{"formula": "TlAgHg₂Si₂O₂F₁₂(211) surface", "sg": "P1", "xc": "r2SCAN", "remark": "may be polar", "surface energy [J m⁻²]": 0.42}
{"formula": "ZrTiCr₂Ge₂(102) surface", "sg": "P2₁/m", "xc": "r2SCAN", "surface energy [J m⁻²]": 1.95}
{"formula": "Y₃BO₃N₂(101̄0) surface", "sg": "P6̄m2", "xc": "r2SCAN", "remark": "may be polar", "surface energy [J m⁻²]": 1.12}
{"formula": "Co3C", "sg": "Pnma", "case": "(010) surface", "xc": "r2SCAN", "surface energy [J m⁻²]": 2.34}
{"formula": "CaZnMnN₂(011̄1) surface", "sg": "P3m1", "xc": "r2SCAN", "remark": "may be polar", "surface energy [J m⁻²]": 1.15}
{"formula": "Fe₄Co₃Ni(421) surface", "sg": "P4/mmm", "xc": "r2SCAN", "surface energy [J m⁻²]": 2.67}
{"formula": "SrCr4N4", "sg": "I4/m", "case": "(100) surface", "xc": "r2SCAN", "surface energy [J m⁻²]": 1.43}
{"formula": "Fe5Co3Al20", "sg": "Amm2", "case": "(010) surface", "xc": "r2SCAN", "surface energy [J m⁻²]": 1.62}